r2SCAN run on orthorhombic Co₂RhAg₂Al₅ [Amm2] finished: density = 6.599 g/cm³, mean distance to the nearest neighbour = 2.520 Å, lattice constant a = 2.784 Å, lattice constant b = 4.118 Å, lattice constant c = 25.09 Å, mean distance from Ag to its 8 nearest neighbours = 2.773 Å
r2SCAN run on triclinic Hf₂Zr₂SO₅ [P1] finished: density = 7.707 g/cm³, mean distance to the nearest neighbour = 2.163 Å, lattice constant a = 5.487 Å, lattice constant b = 5.492 Å, lattice constant c = 5.551 Å, mean distance from S to its 4 nearest neighbours = 2.506 Å
r2SCAN run on monoclinic ordered ScAl₀.₅In₁.₅Te₄ [C2/m] finished: density = 5.362 g/cm³, mean distance to the nearest neighbour = 2.872 Å, lattice constant a = 14.93 Å, lattice constant b = 8.627 Å, lattice constant c = 8.585 Å, β of the conventional cell = 123.9 °
HSE06 run on triclinic Cs₂CdGeSO₃ [P1] finished: density = 4.819 g/cm³, mean distance to the nearest neighbour = 2.188 Å, lattice constant a = 6.161 Å, lattice constant b = 6.242 Å, lattice constant c = 6.428 Å, mean distance from O to its nearest neighbour = 1.753 Å